DFT results

1. PuMn2Si2 (space group I4/mmm), (100) surface, 5.7 Å film: DFT (LDA) net magnetization 1.67 Bohr magnetons per atom